[PET-MAD-S 1.6 (machine-learned potential)] Nb2AsP (Imm2, orthorhombic): bulk modulus = 163 GPa